{"compound": "Ca2Bi", "space_group": "I4/mmm", "method": "r²SCAN+rVV10", "shear modulus G [GPa]": 28, "elastic modulus (E) [GPa]": 66}
{"compound": "Sr6MgHf(BO3)6", "space_group": "R-3", "method": "r²SCAN", "shear modulus G [GPa]": 46, "elastic modulus (E) [GPa]": 117}
{"compound": "RuMo2Se4", "space_group": "P-1", "method": "r²SCAN+rVV10", "shear modulus G [GPa]": 33, "elastic modulus (E) [GPa]": 82}
{"compound": "SrMo5O8", "space_group": "P2_1/c", "method": "r²SCAN", "shear modulus G [GPa]": 96, "elastic modulus (E) [GPa]": 245}